crystal & case & theory & remark & result \\
\hline
3-hexyne adsorbed on W(110), with half a layer of O in threefold hollows (2×1) & adsorbed as the whole molecule, 0.88 per square nanometre & vdW-DF2 & a bond of the surface opens & shortest interfacial C-W bond, adsorbate C to substrate W 2.25 Å \\
Mo(C6H6)2 adsorbate on a bare m-WO3(001) slab & adsorbed as the whole molecule, 0.92 per square nanometre & r2SCAN+rVV10 & the gap nearly closes, so it's sensitive to the cell and method & shortest interfacial C-W bond, adsorbate C to substrate W 3.07 Å; largest Δd(Mo-C) on adsorption -0.049 Å \\